interstitial H defect in the near-interface region of a SiO2/4H-SiC(11-20) stack, amorphous SiO2 layer, 2.2 Å away from interface 1, bonded to 1 oxygen atom(s) when the charge is +1 and 1 when it is -1
functional: hybrid DFT (HSE06)
remark: one site in one model; shallow levels aren't counted; includes a wider rearrangement of the stack; the defect moves or rebonds away from this site; the H stays a proton, with its electrons on the stack's own atoms; its depth differs with its charge
stable charge with the Fermi level at the VBM of 4H-SiC: 1 e
stable charge with the Fermi level at the CBM of 4H-SiC: -1 e